Simulation summary

Formula	Symmetry	Case	Theory	Remark	Result
an intermediate of the gas-phase oxidative addition Rh(MeCp) + GeH4 → RhH(GeH3)(MeCp)	-	triplet, with both the old and the new bonds	PBE0-D3(BJ)//ωB97X-D3(BJ)	not checked against measurements	H − H(separated reactants) at 298 K -123.8 kJ/mol
ordered Ga0.125Al0.875N	Cm, no. 8	Ir substituting for Ga (Ir_Ga), an ordered alloy, with the pure elements as reservoirs	r2SCAN with HSE06 band edges	not checked against measurements	formation energy with the Fermi level at midgap 5.88 eV; lowest-formation-energy charge state at midgap 0.00 e
gas-phase silylation MgCp2 + SiH4 → Mg(SiH3)Cp + CpH	-	-	ωB97X-D3(BJ)	-	length of the newly formed Mg–Si bond in the first product 2.54 Å; BO_Mayer(Mg–Si) of the new bond in product 1 0.88; Hirshfeld stockholder charge on the first product's magnesium atom 0.46 e; H-C distance (new bond, second product) 1.11 Å; Mayer bond order of the second product's new hydrogen–carbon bond 0.92
amorphous In-Ga-Zn oxide (In:Ga:Zn = 1:3:6)	-	15 non-hydroxyl O atoms (those within 4 Å of the defect) at an O vacancy holding two H (charge +2; as one H on metal and a hydroxyl; the missing O was bonded to 3 In and 1 Zn; nearest metals In at 2.2 Å, In at 2.4 Å, Zn at 2.5 Å, In at 3.1 Å and In at 3.2 Å)	r²SCAN	not checked against measurements; a learned potential made the glass; without the cell's charged background, about 0.2 eV higher per unit of positive charge	average defect-induced change in the initial-state O 1s binding energy of the same atoms 0.19 eV
gaseous SnOF	-	name: fluorooxotin	G0W0@ωB97X-D3(BJ)//ωB97X-D3(BJ)	not checked against measurements	binding energy of occupied level 7, counted from the highest, with levels of like energy grouped 14.2 eV; binding energy of occupied level 8, counted from the highest, with levels of like energy grouped 14.6 eV; binding energy of occupied level 9, counted from the highest, with levels of like energy grouped 16.6 eV; binding energy of occupied level 10, counted from the highest, with levels of like energy grouped 27.7 eV; binding energy of occupied level 11, counted from the highest, with levels of like energy grouped 29.9 eV; binding energy of occupied level 12, counted from the highest, with levels of like energy grouped 35.1 eV
the reaction HCOOH* → HCO* + OH* on Rh(111) precovered with 3.0 PF3 per nm²	-	1.01 nm² cell	optB88-vdW//rev-vdW-DF2	the same calculation in rev-vdW-DF2 missed its lab check on clean surfaces' barriers; the barrier may be too high, as the path starts above the reactants' lowest state; any barrier to entering the layer is left out	ETS relative to the gas-phase reactant -0.30 eV
dissociation of SiCl4* into SiCl3* and Cl* on the Si-terminated (112) surface of tetragonal MoSi2 precovered with 8.1 Cl atoms/nm²	-	1.24 nm² cell	RPBE//rev-vdW-DF2	the layer has a lower arrangement that the search missed; the saddle has no imaginary mode on a rigid slab; the surface itself rearranges; the layer rearranges into a higher form than its reference, and a lower one may exist; may include a further rebuilding of the surface; the saddle is mainly another motion than the bond's breaking	ETS relative to the gas-phase reactant 3.88 eV; ETS(covered) − ETS(clean), both relative to the gas phase 2.53 eV
Se-substituted N dangling bond (two Al and one Ga back-bond) near the interface of Si3N4 grown on the polar faces of Al0.25Ga0.75N	-	1.0 Å into the Al0.25Ga0.75N from interface 2, the N face, (000-1), of Al0.25Ga0.75N against Si3N4	HSE	one site in one model; its depth differs with its charge; this method missed its lab check	isotropic N-14 hyperfine coupling constant of the atom with the largest spin density, charge state +1 45.4 MHz
In-Ga-Zn oxide (amorphous, 4:1:1 metal atomic ratio)	-	In atom (bonded to 6 O at 2.06 to 2.26 Å), defect-free, quenched sample 5	r²SCAN	such values missed their lab check, which had only other elements; a learned potential made the glass	¹¹⁵In nuclear quadrupole coupling constant (C_Q) 211 MHz; asymmetry parameter of the nuclear quadrupole interaction 0.57
H interstitial in amorphous In-Ti-O (In:Ti = 5:1)	-	155-atom sample no. 6	HISS + transition-state theory with r2SCAN prefactors	a learned potential made the glass; the activation energy is too high, to judge by measurements on In-Ga-Zn oxides	activation energy of the defect diffusion coefficient, charge +1, 100–400 °C 1.41 eV; log₁₀(D₀ / cm² s⁻¹) for charge state +1, 100–400 °C -0.4
alpha-quartz GeO2	P3121	N on O's site next to Y on Ge's site, charge 0, spin 1, about C1 symmetry, nucleus: Ge with 3 O at 1.74 Å and 1 N at 1.87 Å, 1.87 Å from the atom with the most spin	DD-PBE0 on HSE06 geometries	-	⁷³Ge NQCC (eQV_zz/h) -13.6 MHz; spin-up minus spin-down electron count in the atom's Voronoi cell 0.004 electrons
antipolar ZrO2 (orthorhombic, Pbca, No. 61) with site occupancies of 6.25% V (cation) and 3.12% N (anion)	-	stress-free, one quasi-random Zr30V2O62N2 cell	r2SCAN+rVV10	-	ECN(V) 2.9; mean bond length around V 1.801 Å; ECN(Zr) 6.8; mean bond length around Zr 2.147 Å; ECN(O) 3.4; mean bond length around O 2.140 Å
one H2O molecule on free-standing graphene with a trivacancy	-	dissociated and chemisorbed	HSE06-D3(BJ) on r2SCAN+rVV10 geometries	bonds of the sheet break open; one such state, which may not be the lowest; the spin state depends on the k-mesh	total spin moment Ms 2 Bohr magnetons
amorphous gallium zinc oxide with an atomic Ga:Zn ratio of 1:5	-	O atom (bonded to 2 Ga and 1 Zn; 3.95 Å from the defect) at interstitial H (charge -1; as H on metal; nearest metals Zn at 1.6 Å, Zn at 1.7 Å, Zn at 2.8 Å, Zn at 3.1 Å and Zn at 3.2 Å)	LAK on r2SCAN geometries	such values missed their lab check; a learned potential made the glass; usually not the lowest form at this charge; includes a lasting rearrangement of the glass	¹⁷O QCC (C_Q) 4.07 MHz
vacancy-compensated Sc-doped Pca2₁ HfO2, Sc on 6.25% of cation sites and vacancies on 1.56% of O sites	-	(001) film at +2% biaxial strain, one quasi-random Hf30Sc2O63 cell, lowest unconstrained path found for polarization reversal in 32 formula units	HSE06 on r2SCAN+rVV10 geometries	not checked against measurements; the path passes a structure below both polar states	ferroelectric switching barrier 9.0 meV per formula unit
(0001) surface of LaF3	-	ligand transfer F* + AlCl2(CH3) → Cl* + AlFCl(CH3), which hands Cl to a top La atom (originally bonded to 9 F), 1.33 nm² cell	r2SCAN+rVV10	-	ΔZPE of adsorption before reaction 0.05 eV
perovskite compound NaTaO3	-	(110) film at -2% biaxial strain, space group Pnma, pseudocubic axes a ≤ b	GGA-PBEsol	the same calculation in PBEsol on the r2SCAN+rVV10 structure missed its lab check	optical relative permittivity parallel to a 5.27; relative permittivity at optical frequencies for E ∥ b 5.27; optical-frequency dielectric constant for E ∥ c 5.24
amorphous Ga-Zn oxide (Ga:Zn = 5:1)	-	O atom (bonded to 2 Ga and 1 Zn; 3.00 Å from the defect) at interstitial H (charge +1; as a hydroxyl; nearest metals Ga at 2.4 Å, Ga at 2.5 Å, Ga at 2.7 Å, Ga at 3.1 Å and Ga at 3.4 Å)	r²SCAN	not checked against measurements; a learned potential made the glass; includes a lasting rearrangement of the glass; without the cell's charged background, about 0.2 eV higher per unit of positive charge; with the core hole its sign may differ	initial-state O 1s core-level binding energy shift relative to the O average in the defect-free film -0.15 eV; initial-state O 1s core-level binding energy shift relative to the same atom in the defect-free structure 0.07 eV
amorphous indium gallium oxide with an atomic In:Ga ratio of 2:1	-	O atom (neighbours Ga at 1.88 Å (which has 4 O), In at 2.06 Å (4 O), In at 2.08 Å (5 O); 2.71 Å from the defect) at an O vacancy holding one H (charge +1; as H on metal; the missing O was bonded to 4 In; nearest metals In at 2.2 Å, In at 2.2 Å, In at 2.5 Å, In at 2.6 Å and Ga at 3.6 Å)	r²SCAN	such values missed their lab check; a learned potential made the glass	¹⁷O QCC (C_Q) 6.04 MHz; asymmetry parameter of the nuclear quadrupole interaction 0.40
h-BN monolayer (free-standing) with a divacancy, plus one Si atom	-	-	r2SCAN+rVV10	barely checked against measurements	Eb (most stable site, vs. free atom, positive when bound) 9.35 eV
reaction Ni(dmap)2* → Ni(CH3N(CH3)CH2C(CH3)O)(dmap)* + H* on Al/Ni-terminated NiAl(110) precovered with 12.2 Al per nm²	-	1.64 nm² cell, dmap: 1-dimethylamino-2-propoxide	optB88-vdW//rev-vdW-DF2	the same calculation in rev-vdW-DF2 missed its lab check on clean surfaces' barriers; only an estimate, as no saddle converged; further bonds break past the saddle	reaction barrier measured from the adsorbed reactant 1.50 eV; ETS relative to the gas-phase reactant -1.07 eV
bare Pt(111)	-	ordered monolayer of the carboxylic acid C12H25NO2 (R-COOH → RCOO* + ½ H2, R = 11-aminoundecyl)	optB88-vdW on rev-vdW-DF2 geometries	this kind of calculation missed its lab check	optimal packing density among 3.75, 4.28 and 5 (lowest energy per molecule) 5.00 molecules/nm²
2H-S2W	-	N substituting for S (N_S), net spin 1 μB at charge 0 and 0 μB at charge -1	r²SCAN	depends on the cell's size; such energies were too low in their lab check	vertical emission energy for radiative capture of an electron by the defect in charge state 0 0.97 eV; vertical electron photoionization energy of the defect in charge state -1 0.99 eV; vertical emission energy for radiative hole capture at charge state -1 0.10 eV; vertical optical ionization energy, hole to the valence band, initial charge state 0 0.12 eV
NiSi	Pnma	As-H pair (As on Si's site and interstitial H), MnP type structure, 96-site supercell, 5.14 Å apart, sharing no host neighbours, H beside 3 Ni and 2 Si	PBEsol on rescaled r2SCAN geometries	not checked against measurements	binding energy Eb (positive values indicate an attractive interaction) -0.015 eV
extra O atom at an interstitial site near the amorphous HfO2/amorphous InGaZnO4 interface	-	5.5 Å into the amorphous HfO2 from interface 2, bonded to 2 Hf + 1 O at charge +2, bonded to 3 Hf at charge -2	HISS	one site in one model; the defect moves or rebonds away from this site; the same calculation in HSE06 missed its lab check	+2/0 trap level above the valence band edge of amorphous InGaZnO4 1.81 eV
Zn_2 supported on CH3-passivated Si(111), every top-layer Si atom capped by a single CH3	-	lowest form found, unreacted with the surface	GGA-PBEsol	the same calculation in r2SCAN+rVV10 missed its lab check	energy gain per atom on clustering of isolated adatoms (positive if clustering is favourable) 0.07 eV; ΔE for detaching one adatom to infinite separation on the surface 0.14 eV; formation energy per atom with respect to bulk metal 1.47 eV; binding energy per atom relative to free atoms (positive = bound) 0.11 eV
2H-MoTe2	-	Be substituting for Mo (Be_Mo)	HSE	-	d_min(Be–Te), q = -2 2.52 Å; beryllium displacement from the lattice site in the -2 charge state 1.31 Å
(NH2 + H)/GaN(10-10) (one Ga-NH2 bond per top Ga, one N-H bond per top N)	-	reacted HF (split into F (with no bond to the surface) and H (on N)), coverage 1.01 per nm²	r2SCAN on r2SCAN+rVV10 geometries	other products may be lower	adsorption-induced vacuum level shift ΔE_vac (relative to the surface without adsorbate) 0.34 eV
Cr at the Rh/β-Si3N4 coincidence phase boundary, (111) plane of Rh against (0001) plane of β-Si3N4	-	substituting on the most compressed Rh site, one solute atom per 1.56 nm², matched at 25:3 surface cells, rotated by 30°, Si3N4 strained by 2% and 2%	r²SCAN	not checked against measurements; an idealized interface, with no sites tried inside the Si3N4	segregation energy ΔE_seg from a bulk Rh substitutional site (negative if bound) -0.23 eV
reaction Hf(MeCp)(NH2)* + H* → Hf(NH2)* + MeCpH* on Hf/N-terminated HfN(100)	-	MeCpH: 1-methylcyclopentadiene	rev-vdW-DF2	this method missed its lab check; only an estimate, as no saddle converged	ΔE‡ from the separately adsorbed reactants 3.29 eV
adsorbate-free Ta (110) facet	-	C atom (in C2H5; bonded to 2 H and C, and to 3 Ta of the surface) of reacted GaEt3 (split into C2H5Ga (on Ta), C2H5 (on Ta), C2H4 (on Ta) and H (on Ta)), coverage 0.81 per nm²	r2SCAN+rVV10	other products may be lower	smallest bond length d(C–H) 1.12 Å; max. C-H bond distance 1.13 Å; bonded C–C distance 1.53 Å; smallest r(C–Ta) to a substrate atom 2.39 Å; longest C–Ta bond length to the surface 2.45 Å; vertical distance above the highest heavy atom of the adsorbate-free surface 1.8 Å
bare (111)-oriented Ir	-	band of the Ir-H stretch of IrH bonded to 9 Ir and Si (one mode per cell) at the reacting site after the step SiH3* → SiH2* + H* (earlier: SiH4 dissociates at its bond to H), 1.0 nm² cell	rev-vdW-DF2	such values missed their lab check in r2SCAN+rVV10; one H had left the Si atom beforehand, which the equation doesn't show; the product may have lower forms	harmonic frequency 2081 cm⁻¹